Simulation summary

H atom transfer from adsorbed CH₂CCHCHCHCHCHCH to the Al-terminated θ-CuAl₂(001) surface, leaving CHCHCHCHCHCHCCH* | harmonic transition-state theory on rev-vdW-DF2 (remark: this method missed its lab check on barriers) | log10 k_fwd (s⁻¹) at 200 °C: -4.0 | log10 k_fwd (s⁻¹) at 300 °C: -1.0 | log10 k_fwd (s⁻¹) at 400 °C: 1.1 | log10 of the backward rate constant in site⁻¹ s⁻¹ at 300 °C and unit coverages: 1.4